{"formula": "In2O3", "sg": "No. 164", "xc": "DFT-PBEsol", "E_form [eV/atom]": -1.53, "measured": "In2O3 (Ia-3): formation enthalpy = -923 kJ/mol"}
{"formula": "CsLaAsCl", "sg": "No. 160", "xc": "DFT-PBEsol", "E_form [eV/atom]": -1.49}
{"formula": "TaNbP2O10", "sg": "No. 6", "xc": "DFT-r2SCAN", "E_form [eV/atom]": -2.25}
{"formula": "TaMo2GeSi5", "sg": "Cm", "xc": "DFT (LDA)", "remark": "doubtful: it includes the strain energy of another functional's geometry", "E_form [eV/atom]": -0.47}
{"formula": "α-RbAlF4", "sg": "No. 127", "xc": "LAK", "remark": "doubtful: it includes the strain energy of another functional's geometry", "E_form [eV/atom]": -3.73}
{"formula": "GaAlP2", "sg": "Cm", "xc": "DFT-PBEsol", "E_form [eV/atom]": -0.48}
{"formula": "YSi2NbO8", "sg": "No. 82", "xc": "DFT-PBE", "E_form [eV/atom]": -2.79}
{"formula": "Li2TaNbO6", "sg": "R-3", "xc": "SevenNet-0 (machine-learned potential)", "E_form [eV/atom]": -2.61}
{"formula": "Li2SeO", "sg": "P63mc", "xc": "DFT-PBEsol", "E_form [eV/atom]": -1.05}
{"formula": "Cu3Au-type Pt3In", "xc": "PET-OMat-S (machine-learned potential)", "E_form [eV/atom]": -0.37}
{"formula": "KScNb2O6", "sg": "No. 38", "xc": "DFT-PBEsol", "E_form [eV/atom]": -2.62}
{"formula": "Ta3VO10", "sg": "No. 6", "xc": "AM05", "remark": "doubtful: it includes the strain energy of another functional's geometry", "E_form [eV/atom]": -2.63}